Computed values

r2SCANh run on Ga3AlAs4 [P1], Cm order with 42% unlike pairs (remark: doubtful: it includes the strain energy of another functional's geometry) finished: ΔE relative to the Pm configuration = -0.002 meV/atom
PET-OMat-S (machine-learned potential) run on Cu3Al [P4/mmm] finished: lowest zone-center optical phonon frequency (negative if imaginary) = 148.3 cm-1
DFT (LDA) run on GeScInSe₄ [I4̄m2], +1% equibiaxial strain in (001) finished: electronic density of states near the Fermi level (within about 0.2 eV) = 0.229 states/eV per atom
MACE-MPA-0 (machine-learned potential) run on Nb₂TiVSe₈ (niobium titanium vanadium selenide) [C2/m], +1.5% equibiaxial strain in (001) finished: E_strain = 3.230 meV/atom, average in-plane stress (tensile positive) = 1.518 GPa
DFT-PBE run on ZrMo₃N₄ (zirconium molybdenum nitride) [P2/m] finished: electronic density of states near the Fermi level (within about 0.2 eV) = 0.457 states/eV per atom
PET-OMat-S (machine-learned potential) run on Fe2CoNi [P4/mmm], -0.75% uniaxial strain along [100] finished: average volume per atom = 11.4 Å³/atom
DFT-PBE run on YInS₂Cl₂, atomically thin sheet (remark: doubtful) finished: electron affinity = 4.20 eV
GFN1-xTB (tight binding) run on Mo₄S₇Se [P3m1], (0001) biaxial strain, ε∥ = -1.5%, ε⊥ = 0 (remark: doubtful: it relaxed to a cell whose proportions differ from the given one's by over 8%) finished: theoretical lowest direct band-gap energy E_dir = 0.913 eV